Cu(CF3C(O)CC(CF3)O)(vtms) adsorbed on Al-terminated θ-CuAl2(001), vtms: vinyltrimethylsilane, SiC5H12 by rev-vdW-DF2 => Cu-O bond length within the adsorbate 2.20 Å, longest O-C bond length within the adsorbate 1.52 Å, longest C-F bond length within the adsorbate 1.38 Å